{"formula": "Zn2VSe2S2", "sg": "P-4, #81", "case": "m/n superlattice, m = 2, n = 2", "xc": "PBEsol", "enthalpy of formation [eV per atom]": -0.6}
{"formula": "ordered InSe0.5S0.5", "sg": "P4/nmm, #129", "case": "m/n superlattice, m = 4, n = 4", "xc": "MACE-MPA-0 (machine-learned potential)", "enthalpy of formation [eV per atom]": -0.4}
{"formula": "IrRuO4", "sg": "P2_1/c, #14", "case": "m/n superlattice, m = 1, n = 1", "xc": "optB88-vdW", "remark": "doubtful: it includes the strain energy of another functional's geometry", "enthalpy of formation [eV per atom]": -1.2}
{"formula": "Sc6SiGeS4", "sg": "Pmmn, #59", "case": "m/n superlattice, m = 2, n = 2", "xc": "HSE06", "enthalpy of formation [eV per atom]": -1.7}